Simulation summary

Compound	Space group	System	Method	Remark	Surface energy σ [J m-2]
(100) tetragonal GaCuSr2O3S surface	P4/nmm	7.7 Å film	HSE06	doubtful: it includes the strain energy of another functional's geometry	0.9